Simulation summary

Within r2SCAN+rVV10//rev-vdW-DF2, the elementary step chain-C6* → CCCC* + C2* over Mo(110) (chain-C6: a chain of bare carbon atoms) (remark: the same calculation in rev-vdW-DF2 missed its lab check) is found to have an activation energy from the adsorbed reactant of 0.68 eV.

the reaction NH* → H* + N* on Si-terminated ZrSi2(021) (axes c < a < b) was studied in rev-vdW-DF2 (remark: this method missed its lab check), where its activation energy from the adsorbed reactant equals 1.42 eV.

the reaction CHCHCHCCHCHC* → CCHCHCCHCHC* + H* on Rh(211) was studied in RPBE//rev-vdW-DF2, where its activation energy from the adsorbed reactant equals 0.12 eV.

Within r2SCAN+rVV10//rev-vdW-DF2, the surface reaction CHCHCHCC(ads) → CCHCHCC(ads) + H(ads) on the Mo/N-terminated (001) plane of β-Mo₂N (remark: the same calculation in rev-vdW-DF2 missed its lab check) is found to have an activation energy from the adsorbed reactant of 1.11 eV.